According to DFT (LDA), perovskite SrTiO3 with 1 Na for Sr and 1 Nb for Ti in 8 formula units (one quasi-random cell, stress-free, space group Cm, pseudocubic axes a ≤ b ≤ c) (remark: the same calculation in r2SCAN+rVV10 missed its lab check; the cell is polar, so this may be a frozen ferroelectric's response; omits the quantum motion that keeps real SrTiO3 non-polar) has an a-axis soft-mode frequency of 80 cm⁻¹, a soft TO mode frequency for E ∥ b of 27 cm⁻¹, a soft phonon frequency for polarization along c of 27 cm⁻¹, a soft-mode fraction of the ionic dielectric constant along a of 0.15, a soft-mode fraction of the ionic dielectric tensor component ε_ion,bb of 0.14 and a fraction of the c-axis ionic permittivity due to the soft mode of 0.14.

According to PW6B95-D3(BJ)//ωB97X-D3(BJ), the pre-reaction complex of the gas-phase protolysis MoO2(CH3O)Br + CH3OH → MoO2(CH3O)2 + HBr (singlet state) (remark: not checked against measurements) has a relative enthalpy ΔH at 298 K (isolated reactants taken as zero) of -41.1 kJ mol⁻¹.

At the optB88-vdW on rev-vdW-DF2 geometries level, an ordered monolayer of the amine C10H6F17N (R-NH2 → RNH2*, R = 1H,1H,2H,2H-perfluorodecyl) on bare Ti(0001) (2.69 molecules per nm², 1 per cell) (remark: this kind of calculation missed its lab check; r2SCAN+rVV10's magnetism here may be an artefact; such changes were mostly too negative; noisy by about 0.05 eV; without spin, though the layer may be magnetic) shows a coating-induced work function change of -1.10 eV.

According to harmonic transition-state theory on RPBE//rev-vdW-DF2, Si2Cl6* scission to SiCl2SiCl3* + Cl* on Si-terminated IrSi (011) (axis convention b < a < c) precovered by 7.6 Si nm⁻² (1.57 nm² surface supercell) (remark: may be too fast, as any rise to the separated fragments isn't counted) has a log10 of the reactive sticking coefficient at 300 °C of -15.0.